{"compound": "La8SnBi3Te4", "space_group": "R-3m", "system": "neutral Te vacancy (site 2 of 2), 32-atom cell, from the pure elements", "method": "HSE06", "remark": "doubtful: it includes the strain energy of another functional's geometry", "defect formation energy [eV]": 4.5}
{"compound": "Pt₂WGe₃", "space_group": "No. 26", "method": "PBEsol", "density of states within about 0.4 eV of the Fermi level [states/eV per atom]": 0.236}
{"compound": "Ni₆MoHf", "space_group": "No. 187", "system": "Co substituting for Ni (site 1 of 2), 1 in 18", "method": "MGGAC", "density of states within about 0.4 eV of the Fermi level [states/eV per atom]": 0.725}
{"compound": "CZTS", "space_group": "No. 31", "system": "Bi substituting for S (site 3 of 3), 1 in 16", "method": "HSE06", "substitution energy [eV]": 2.6}
{"compound": "LiCsTeBr₄Cl₂", "space_group": "No. 5", "method": "BLYP+D3(BJ)", "remark": "doubtful", "hole mass (harmonic mean over directions) [m_e]": 6.830}
{"compound": "MgH₄O₂Br₂", "space_group": "No. 12", "system": "neutral native O interstitial, 27-atom cell, from the pure elements", "method": "MACE-MPA-0 (machine-learned potential)", "defect formation energy [eV]": 0.4}
{"compound": "Al₃Ga₂N₃P₂", "space_group": "No. 160", "system": "Si substituting for P (next to 1 Al and 3 Ga), 1 in 8", "method": "r2SCAN+SOC", "remark": "doubtful", "substitution energy [eV]": 1.8}
{"compound": "CoIr₂Ru", "space_group": "No. 123", "method": "r²SCAN", "remark": "doubtful", "net moment [μB/atom]": 0.5}
{"compound": "Pd₄Pt₃Hf", "space_group": "No. 12", "system": "Ti substituting for Hf, 1 in 4", "method": "PBEsol", "remark": "doubtful: it relaxed to a cell whose proportions differ from the given one's by over 8%", "substitution energy [eV]": 0.7}
{"compound": "Cu₅YLa₄(110) surface", "space_group": "No. 123", "system": "5.0 Å film", "method": "HSE06", "computed band gap [eV]": 0.0}
{"compound": "Ti₂MgC", "space_group": "No. 166", "system": "neutral Mg vacancy, 28-atom cell", "method": "HSE06", "remark": "doubtful: the average over energy may be far from the value at the Fermi level itself, and can even change the other way", "density of states within about 0.4 eV of the Fermi level [states/eV per atom]": 0.341}
{"compound": "ilmenite-type zinc metatitanate", "system": "Hf substituting for Zn, 12.5% Hf", "method": "AM05", "net spin moment of the cell [μB]": 1.976, "largest spin moment on one atom [μB]": 0.256}
{"compound": "NiY₂Ge₃", "space_group": "No. 191", "system": "Zn substituting for Ni, 1 in 4", "method": "SCAN+rVV10", "remark": "doubtful: it includes the strain energy of another functional's geometry", "substitution energy [eV]": 1.1}
{"compound": "MgRh2Bi4", "space_group": "R-3m", "system": "(10-11) surface, 11.6 Å film", "method": "r²SCAN", "remark": "doubtful", "density of states within about 0.2 eV of the Fermi level [states/eV per atom]": 0.642}
{"compound": "Al₆Ir₅", "space_group": "No. 12", "system": "Sn substituting for Al (12-fold site), 1 in 18", "method": "PBEsol", "density of states within about 0.4 eV of the Fermi level [states/eV per atom]": 0.260}
{"compound": "GaInNi₄Zr₂(101̄0) surface", "space_group": "No. 164", "system": "3.6 Å film", "method": "r²SCAN", "work function [eV]": 3.7}
{"compound": "NiSn₂F₆(101̄0) surface", "space_group": "No. 147", "system": "15.2 Å film", "method": "PBEsol+DMFT", "largest lasting moment of a d shell in the paramagnet [μB]": 1.935, "largest instantaneous moment of a d shell [μB]": 1.952}
{"compound": "Na₂CsH₂F", "space_group": "No. 71", "method": "PBEsol", "lowest optical phonon at the zone centre (negative if imaginary) [cm⁻¹]": 76.46}
{"compound": "silver arsenate", "space_group": "No. 161", "system": "P substituting for O (1-fold site), 1 in 16", "method": "HSE06", "remark": "doubtful: it includes the strain energy of another functional's geometry", "substitution energy [eV]": 2.8}
{"compound": "Ta2Ru", "space_group": "P4/mmm", "system": "(110) surface, 9.0 Å film", "method": "LDA", "work function [eV]": 4.8}
{"compound": "VNb₅(010) surface", "space_group": "No. 12", "system": "6.8 Å film", "method": "optB88-vdW", "work function [eV]": 4.9}
{"compound": "MoSrN₃", "space_group": "No. 1", "system": "Ge substituting for N (site 4 of 6), 1 in 18", "method": "r2SCAN+D3(BJ)-ATM", "net spin moment of the cell [μB]": 1, "largest spin moment on one atom [μB]": 0.284}
{"compound": "Al3N2As", "space_group": "P63mc", "system": "Zn substituting for Al (next to 4 N), 1 in 24", "method": "PET-MAD-S 1.6 (machine-learned potential)", "substitution energy [eV]": 1.0}
{"compound": "Cu₂LiKCl₄", "space_group": "No. 23", "system": "neutral Cl vacancy, 32-atom cell, from the pure elements", "method": "PET-OMat-S (machine-learned potential)", "defect formation energy [eV]": 3.6}
{"compound": "Ta3MoS6Se2", "space_group": "Imm2", "system": "Nb substituting for Ta (next to 4 S and 2 Se), 1 in 6", "method": "HSE06+D3(BJ)", "remark": "doubtful: the cells may differ in a second way, such as a distortion that only some of them made, so their differences needn't come from the stated change", "density of states within about 0.4 eV of the Fermi level [states/eV per atom]": 0.338}
{"compound": "HgCdBeTe₃(010) surface", "space_group": "No. 8", "system": "4.3 Å film", "method": "PBEsol", "electron affinity [eV]": 3.4}
{"compound": "La₂NBi(100) surface", "space_group": "No. 129", "system": "9.5 Å film", "method": "PBEsol", "ionization energy [eV]": 3.0}
{"compound": "Al₃NiSc₃Si₂(101̄0) surface", "space_group": "No. 189", "system": "5.7 Å film", "method": "LDA", "work function [eV]": 3.8}
{"compound": "MoTa₇Nb", "space_group": "No. 44", "method": "BEEF-vdW", "volume [Å³/atom]": 18}
{"compound": "K2PdNiH6", "space_group": "P-3m1", "system": "Al substituting for Ni, 1 in 6", "method": "HSE06", "density of states within about 0.4 eV of the Fermi level [states/eV per atom]": 0.065, "spin polarisation near the Fermi level [%]": -51.47}
{"compound": "Mn₈Be₆Si₆O₂₄SeS", "space_group": "No. 195", "method": "TASK", "remark": "not the ground state", "net moment [μB/atom]": 0.9}
{"compound": "Cu₂NiCo(112̄0) surface", "space_group": "No. 187", "system": "7.4 Å film", "method": "PBEsol", "work function [eV]": 4.5}